zircon (ZrSiO4), (V_{O} + V_{O}) complex, charge -3, spin 1/2, about C1 symmetry, nucleus: Zr with 6 O at 2.13 to 2.72 Å and 1 Zr at 3.09 Å, 3.09 Å from the atom with the most spin; hybrid DFT (HSE06) (remark: hardly checked against measurements for such a metal; much of the isotropic part may be the PAW potential's error; the isotropic part is numerically unsure by about 3 MHz; the orbital term is left out, and may be large; the isotropic part lacks core polarization); zirconium-91 principal hyperfine coupling (smallest in magnitude): -22.0 MHz; zirconium-91 principal hyperfine coupling (intermediate in magnitude): -26.8 MHz; ⁹¹Zr principal hyperfine coupling constant of largest magnitude: -53.1 MHz
baddeleyite (ZrO2), (Ti_{Zr} + O_{i}) complex, charge +1, spin 1/2, about C1 symmetry, nucleus: Zr with 8 O at 2.05 to 2.78 Å, 2.78 Å from the atom with the most spin; hybrid DFT (HSE06) (remark: the isotropic part is numerically unsure by about 3 MHz; the isotropic part lacks core polarization); zirconium-91 principal hyperfine coupling (smallest in magnitude): -0.63 MHz; zirconium-91 principal hyperfine coupling (intermediate in magnitude): -1.55 MHz; ⁹¹Zr principal hyperfine coupling constant of largest magnitude: -6.05 MHz